N diffusion into the Cu(111) surface, 2.0 N nm⁻², initial state: lowest-energy site ≤ 2.15 Å deep, final state: lowest-energy site 2.15–4.3 Å deep; r²SCAN+rVV10 on rescaled rev-vdW-DF2 geometries; overall energy barrier without zero-point correction: 1.90 eV
OH-terminated amorphous SiO2 (4.1 OH nm⁻²), reaction O-H* + Ru(tmm)(CO)3 → O-Ru(CO)3(tmm·H)* (Ru(tmm)(CO)3 = tricarbonyl(trimethylenemethane)ruthenium), lateral cell area: 1.45 nm²; rev-vdW-DF2//r²SCAN+rVV10 (remark: not checked against measurements; one patch of a glass that a learned potential made; the reference surface relaxed to a lower form; the slab has a lower form); reaction energy from the separated reactants to the adsorbed products: -0.95 eV
O interstitial at the coincidence-lattice interface between RuAl(110) and Ti(0001), most stable solute site, one solute atom every 1.26 nm², 10:18 match of surface cells, rotated 5.3°, Ti strained -2.2% and -4.2% in-plane; r²SCAN (remark: an idealized interface, with no sites tried inside the Ti; a lower, rearranged form isn't counted); shortest O-Ti distance from the solute: 1.92 Å; volume of the Voronoi polyhedron around the O solute: 10.2 Å³
CHCCHCHCHC* → CHCCH* + CHCHC* on Si-terminated IrSi(011) (b < a < c); r²SCAN+rVV10//rev-vdW-DF2 (remark: not checked against measurements); surface reaction energy ΔE, each adsorbate in its own cell: 0.31 eV
w-AlN, substitutional Ni on the Al site (Ni_{Al}), neutral charge state, spin magnetic moment 3 μB; GGA-PBEsol; Ni–N distance to the 3 nearest N neighbors: 1.93 Å; Ni–N bond-stretching stiffness for each of the 3 N atoms closest to Ni: 6.2 eV/Å²; interatomic distance r(Ni–N) to the 4th closest N atom: 1.95 Å; spring constant along the line from nickel to the 4th closest nitrogen atom: 5.6 eV/Å²
Ru(0001) (clean surface), triethylaluminium adsorbed on a full inhibitor layer of (dimethylamino)trimethylsilane (bound by SiMe3(NMe2) → SiC5H14N* + ½ H2; 1.9 per nm²), less one molecule per cell,, lateral cell area: 1.57 nm²; transition-state theory on optB88-vdW//r²SCAN+rVV10 (remark: not checked against measurements; with estimated vibrations); activation energy for molecular desorption from the Arrhenius equation at 250 °C: 2.16 eV; 150 °C rate constant for desorption as the intact molecule, as log10(k/s⁻¹): -5.9; 250 °C rate constant for desorption as the intact molecule, as log10(k/s⁻¹): -0.9; 350 °C rate constant for desorption as the intact molecule, as log10(k/s⁻¹): 2.4
the transition state of the gas-phase ligand exchange WOCl4 + SiH(CH3)3 → WH(O)Cl3 + SiCl(CH3)3, singlet path; ωB97X-D3(BJ); distance between the Si and Cl atoms of the bond being made: 2.54 Å; Mayer bond order between the bond-forming Si and Cl atoms: 0.46
neutral H atom interacting with a neutral Pb atom in vacuum, lowest state found, referenced to the free atoms; scalar-relativistic LDA (remark: not checked against measurements); energy relative to the separated atoms at R = 0.3 Å: 557.3 eV; energy relative to the separated atoms at R = 0.35 Å: 386.6 eV; energy relative to the separated atoms at R = 0.4 Å: 274.9 eV
fragmentation pathway [RhCl2Br]⁺ → RhClBr + [Cl]⁺ (gas phase); ωB97M-V//ωB97X-D3(BJ) (remark: not checked against measurements; a ground state's spin is unsure); E_diss at 0 K: 5.01 eV
aqueous cleavage of the Ga-O bond of [Ga(OH)3-OSi(OH)3]⁻ (a cluster model of a silicate of Ga) by acid hydrolysis with H3O⁺, with 3 extra water molecules treated explicitly, 1 mol L⁻¹ etchant, via hydrolysis; r²SCAN-D4/SMD//B3LYP-D4 (remark: this method missed its lab check; the change with temperature is unreliable; the metal has fewer neighbors than in many solids, so may react far more easily than its film; the metal may hold too few waters; ωB97M-V's barriers on metals are below measured ones; forms with a further bridge, which can be much lower, were left out); lg(k/s⁻¹) per bond from Eyring theory at 80 °C and c(etchant) = 1 mol/L: 7.9; lg(k/s⁻¹) per bond from Eyring theory at 160 °C and c(etchant) = 1 mol/L: 8.9
Cr interstitial inside the layer of free-standing monolayer 2H-WS2; rev-vdW-DF2 (remark: the same atoms are lower as another defect; its spin or shape changed in this method; not checked against measurements); binding energy of the free neutral atom to the sheet (positive if bound): -0.14 eV
amorphous In-Ga-Zn-O (In:Ga:Zn = 5:1:3), O atom (neighbours Ga at 1.87 Å (which has 4 O), Zn at 2.00 Å (4 O), In at 2.15 Å (5 O), In at 2.43 Å (6 O)), quenched, defect-free, sample ID 2, 1 eV broadening applied, energy calibrant: measured ZnO peak; r²SCAN with a full core hole (remark: such values missed their lab check; a learned potential made the glass); oxygen K-edge photoabsorption onset (defined by σ reaching 0.25 Mb): 532.55 eV; absorption-weighted mean photon energy ⟨E⟩ at the O K edge from 528 to 548 eV: 538.22 eV; O K-edge XANES peak energy (peak 1 of 2): 534.8 eV; energy of the 2nd of 2 peaks in the O K-edge XANES: 545.3 eV
the gas-phase reaction SeH(NHMe) → Se + MeNH2; PBE0-D3(BJ) (remark: not checked against measurements; the products need a change of spin); single-step enthalpy barrier at 298 K: 141.6 kJ/mol; activation entropy ΔS‡ at T = 298 K and p = 1 bar for a single step: -2 J/(mol K)
neutral Sc atom interacting with a neutral Ni atom in vacuum, lowest electronic state found, unrestricted calculation; scalar-relativistic r²SCAN; net number of unpaired spins at a separation of 1.8 Å: 1
polar orthorhombic (Pca21) HfO2, (001) film, ε_biax = -2%, homogeneous ferroelectric switching, oxygen-crossing path, Pbcm intermediate structure; HSE06 on r²SCAN+rVV10 geometries (remark: not checked against measurements); polarization switching barrier: 188.9 meV per formula unit
pristine TiN(100), reaction AlMe2(OiPr) → AlMe2* + OiPr* (AlMe2(OiPr) = isopropoxodimethylaluminium), lateral cell area: 1.16 nm²; r²SCAN+rVV10 (remark: this method missed its lab check on barriers); activation energy Ea referenced to the adsorbed state: 2.17 eV; energy of the transition state with respect to the separated reactants: -0.72 eV
bare Mo(110), 1-hexene adsorbed, 1.12 nm² cell, gas at 10 Pa; transition-state theory on r²SCAN+rVV10; base-10 logarithm of the equilibrium fractional coverage of the intact adsorbate at 250 °C, without reactions: 0.0
reaction CFI3(g) + e⁻ → CFI2(g) + I⁻(g); ωB97M-V//ωB97X-D3(BJ) (remark: not checked against measurements); thermochemical onset at 0 K: -1.15 eV
amorphous In-Ga-Zn-O (In:Ga:Zn = 1:3:6), Ga atom (bonded to 4 O; 2.44 Å from the defect) at interstitial H (charge -1; as a hydroxyl; nearest metals Ga at 2.4 Å, Zn at 2.5 Å, Zn at 2.6 Å, Zn at 2.7 Å and Ga at 2.9 Å); HSE06 on r²SCAN geometries (remark: such values missed their lab check; a learned potential made the glass; metals trap two of the electrons, and in HSE06 such forms are almost never as stable as charge +1; includes a lasting rearrangement of the glass); C_Q (e²qQ/h) of ⁷¹Ga: 31.8 MHz
trivalent Si center back-bonded to two N atoms and one O atom near the Si(001)/Si4O5N2 interface, 1.9 Å into the amorphous Si4O5N2 from interface 1, total charge 0, reaction: Si-H + H2O → Si-OH + H2; HISS (remark: one path at one site in one model; not checked against measurements); energy of the reaction's starting structure, taking the isolated uncharged passivated site plus H2O in vacuum as zero: -0.25 eV; energy of the transition state with respect to a lone neutral passivated site and a free H2O molecule: 1.79 eV; final-state energy relative to the isolated neutral passivated site and gas-phase H2O: -0.83 eV
(Al_Hf, V_O) defect pair at the 180° domain wall parallel to (100) in the polar orthorhombic Pca2₁ phase of Hf0.5Zr0.5O2, DW with tetragonal motif retained and polar layers lined up, [001] layered cation order, net defect charge +1 e, frac. coords (0, 0, 0) and (0.25, -0.25, -0.25) in the nonpolar parent, O site (CN 3), 51 Å² of DW per defect; r²SCAN on r²SCAN+rVV10 geometries (remark: not checked against measurements; the wall slides freely from some places; the fixed cell favours places midway through a step; the wall is held partway through a step, so it depends on the defects' spacing; uncorrected for its images' field, which can attract the wall); defect–domain-wall binding energy (positive = attractive): 0.392 eV
SnBr2⁺ + O + 2e⁻ channel in electron ionization of gaseous SnOBr2; PBE0-D3(BJ)//ωB97X-D3(BJ) (remark: not checked against measurements); thermochemical onset at 0 K: 11.66 eV
fluorinated m-HfO2(-111) with 18.3 F/nm², reaction Hf* + 4 F* + 4 Hhfac(g) → Hf vacancy + Hf(hfac)4(g) + 4 HF(g) at a top Hf atom (originally bonded to already come out onto the surface, 6.3 Å from its site, and has 6 F), for a reconstructed variant of the surface, lateral cell area 1.31 nm²; HSE06-D3(BJ)//r²SCAN+rVV10 (remark: r2SCAN+rVV10 missed its lab check on which materials etch; the surface has many rebuilt forms, and lower ones may exist; the surface is metastable, as it has a lower form); ΔE_rxn per atom removed (overall reaction): 2.12 eV
amorphous In-Ga-Zn-O (In:Ga:Zn = 3:1:1), O atom (bonded to 3 In and 1 Zn; 3.98 Å from the defect) at interstitial H (charge +1; as a hydroxyl; nearest metals In at 2.4 Å, In at 2.8 Å, Zn at 2.8 Å, In at 2.8 Å and In at 2.9 Å); r²SCAN (remark: not checked against measurements; a learned potential made the glass; without the cell's charged background, about 0.2 eV higher per unit of positive charge; with the core hole its sign may differ); initial-state O 1s binding energy relative to the average for oxygen in the defect-free film: -0.47 eV; O 1s BE shift (initial state only, same atom, defective minus pristine): 0.27 eV
Co/Si-terminated B20 CoSi(100) with a flat, clean surface, terminated with the top layer 1.32 Å above the next (Co/Si) layer, (1×1) surface cell; LAK + Boltzmann transport (remark: the same calculation in r2SCAN missed its lab check on pure metals; leaves out conduction by topological surface states); 1 − p, with p the Fuchs specularity parameter (0 for specular reflection): 0.167; ⟨Δρ·d⟩ per surface, average over current directions, thick film: 38.90 μΩ cm nm; product of film thickness and extra resistivity from each surface of a thick film, along the less resistive of two surface axes at right angles: 37.32 μΩ cm nm; product of film thickness and surface-induced resistivity increase per surface (thick film, current along the more resistive of two orthogonal in-plane directions): 40.49 μΩ cm nm; complement of the specularity parameter, 1 - p, before structural relaxation (0 for specular scattering): 0.171; excess resistivity × film thickness per surface, thick-film limit, assuming completely diffuse surface scattering: 233.33 μΩ cm nm
gas-phase ion-pair dissociation e⁻ + Nb(SiH3)Cl4 → Nb(SiH3)Cl3⁺ + Cl⁻ + e⁻; PBE0-D3(BJ)//ωB97X-D3(BJ) (remark: not checked against measurements); thermochemical onset at 0 K: 7.47 eV
AlN (wurtzite), Y content 41.7% of cation sites, unstressed, disorder represented by a single Al28Y20N48 quasirandom cell; r²SCAN+rVV10; longitudinal wave velocity along the c axis at constant electric displacement: 7.49 km s⁻¹
the reaction Mo(OH)Cl2* → Mo(OH)Cl* + Cl* on Mo/N-terminated β-Mo2N(001); harmonic transition-state theory on optB88-vdW//rev-vdW-DF2 (remark: the same calculation in rev-vdW-DF2 missed its lab check on barriers); log10(kf/s⁻¹) at 200 °C: 12.3; log10(kf/s⁻¹) at 300 °C: 12.4; log10(kf/s⁻¹) at 400 °C: 12.4; 300 °C reverse rate constant per site at unit coverages, log10(k/s⁻¹): 10.2
gas-phase dissociative electron attachment e⁻ + TaEtCl2 → TaEtCl⁻ + Cl; ωB97M-V//ωB97X-D3(BJ) (remark: not checked against measurements; a ground state's spin is unsure); thermochemical onset at 0 K: 3.90 eV
neutral loss of NH3 on electron ionization of gaseous SiF4(NH3) (products: SiF4⁺ + NH3 + 2 e⁻); PBE0-D3(BJ)//ωB97X-D3(BJ) (remark: not checked against measurements); thermochemical onset at 0 K: 15.30 eV
indium arsenide (InAs) in F-43m, #216, substitutional Mn on the In sublattice at an anti-phase boundary on (110), after shear displacement parallel to the boundary plane, starting from the ideal structure, defect charge q = -1; HSE06 on r²SCAN geometries (remark: not checked against measurements); segregation energy at the site closest to the fault plane (negative = bound): 0.374 eV; segregation energy at the lowest-energy site near the fault (negative = bound): -0.047 eV
aqueous acidic Si–N hydrolysis in a silicon nitride cluster model (ring SiF2NH(SiH2NH)2, site SiF2-NH, acid H3O⁺), 3 added explicit waters, c(etchant) = 1 mol/L, along the associative path; LC-ωPBE-D3(BJ)/SMD//B3LYP-D4 (remark: this method missed its lab check); Gibbs energy ΔG of the post-reactive complex relative to the reactants at infinite separation (25 °C): -56.1 kJ/mol